Simulation summary

Calculations on 4H-ZnS (P63mc) (-0.5% biaxial strain in the (11-20) plane) with hybrid DFT (HSE06) (remark: doubtful: the reference from which the result counts may be unsound) yield an ε_zz (z normal to the (112̄0) plane) of 0.687 %.